Calculated properties

Within mBEEF, AgPt₂Ga in #139 is found to have an atomic volume of 14.9 Å^3/atom.
BaBeSnO₄ in #8 was studied in r2SCAN+D3(BJ)-ATM, where its hole effective mass (harmonic mean over directions) equals 2.740 mₑ.
Within HISS, TiW₂NbC₂ in #6 is found to have a calculated energy gap of 0.00 eV.
Cd₂Zn₅Te₇ in #160 was studied in vdW-DF, where its electron effective mass equals 0.08 mₑ.